Computed values

We ran hybrid DFT (HSE06) on Al substituting for C (site 1 of 2) in Si6C [R3m] (1 in 8) and found that its DOS within ~0.4 eV of EF is 0.103 states/eV per atom.